Computed values

180° ferroelectric domain wall parallel to (010) in the polar orthorhombic (Pca2_1) phase of Hf0.875Zr0.125O2, tetragonal pattern flipped at the wall, polar layers unshifted, local structure as in the Pbca phase, one random solid-solution snapshot, N = 168 sites
functional: r²SCAN on r²SCAN+rVV10 geometries
remark: not checked against measurements
domain wall formation energy per unit area: -28 mJ/m²
⟨E_b⟩ for one-step motion of a flat wall, oxygen staying in its cation tetrahedron: 613 mJ/m²

180° domain wall parallel to (21-30) in CuI (wurtzite, P6_3mc), array of kinks spaced 2.5 cells apart on an IDB*, wall moves as the kinks move
functional: r²SCAN
remark: not checked against measurements; the functionals may have ended in unlike forms of the wall
domain wall formation energy per unit area: 29.8 mJ/m²